Calculated properties

## tetragonal CrO4Tb (I4122)
r²SCAN+U results
n(Tb 5d) per atom summed over filled states: 1.1
terbium 5d band centre (filled states only, valence band top at zero): -4.66 eV
n(Cr 3d) per atom summed over filled states: 3.9
chromium 3d band centre (filled states only, valence band top at zero): -4.98 eV
n(O 2p) per atom summed over filled states: 4.8
oxygen 2p band centre (filled states only, valence band top at zero): -4.07 eV

## BaPd3Sn (Imma)
r2SCAN results
n(Ba 5p) per atom summed over filled states: 6.0
normalized first moment of the occupied Ba 5p projected density of states about E_F: -13.68 eV
n(Pd 4d) per atom summed over filled states: 9.5
normalized first moment of the occupied Pd 4d projected density of states about E_F: -2.79 eV
n(Sn 5s) per atom summed over filled states: 1.4
normalized first moment of the occupied Sn 5s projected density of states about E_F: -7.95 eV